Simulation summary

[r2SCAN] hexagonal lanthanum oxide (P3̄m1, trigonal), O monovacancy complexed with the H interstitial, defect charge +1, at the O position coordinated by 6 lanthanum atoms at 2.73 Å (remark: the H fills the vacancy): q_Bader(La) averaged over 6 atoms 2.8 Å from the defect center = 2.06 e, q_Bader(O) averaged over 6 atoms 3.1 Å from the defect center = -1.37 e, q_Bader(O) averaged over 3 atoms 3.9 Å from the defect center = -1.44 e, q_Bader(O) averaged over 6 atoms 5.1 Å from the defect center = -1.36 e